Simulation summary

Calculations on a Mn_Mg center in chalcopyrite MgSiAs2 (site fraction 1/10) with r2SCAN yield a total spin moment m_s of the cell of 5 μ_B and a largest on-site spin moment of 4.364 μ_B. With WC, we obtain for a Cu_Zn center (site 1 of 3) in MgZn5O6 (P2) (site fraction 1/10) a total spin moment m_s of the cell of 1 μ_B and a largest on-site spin moment of 0.566 μ_B. Calculations on a Gd_Ti center in tausonite (SrTiO3) (12.5% Gd doping) with PBEsol yield a total spin moment m_s of the cell of 6 μ_B and a largest on-site spin moment of 6.425 μ_B. Calculations on a v_Al[0] center (site 1 of 2) in In5GaAl2As8 (Pm) (supercell of 32 atoms) with r2SCAN (remark: doubtful: the moment doesn't fit the electron count, so bands are partly filled on this k-mesh) yield a total spin moment m_s of the cell of 0.857 μ_B and a largest on-site spin moment of 0.220 μ_B. With r2SCAN+D3(BJ)-ATM, we obtain for Cd substituting for Ga (site 1 of 2) in ScIn2Ga2N5 (R3m) (1 in 6) (remark: doubtful: the moment doesn't fit the electron count, so bands are partly filled on this k-mesh) a total spin moment m_s of the cell of 0.844 μ_B and a largest on-site spin moment of 0.384 μ_B. With PBEsol, we obtain for a Ta_Ni center in L12 Ni3Fe (Pm-3m) (site fraction 1/24) (remark: doubtful) a total spin moment m_s of the cell of 34.95 μ_B. With r2SCAN, we obtain for a Na_Mg center (site 2 of 4) in Mg4Cd4Se5Te3 (Pm) (site fraction 1/8) (remark: doubtful) a total spin moment m_s of the cell of 0.106 μ_B and a largest on-site spin moment of 0.041 μ_B. Calculations on a Pt_Be center in zinc-blende BeSe (site fraction 1/27) with mBEEF yield a total spin moment m_s of the cell of 1.999 μ_B and a largest on-site spin moment of 0.815 μ_B.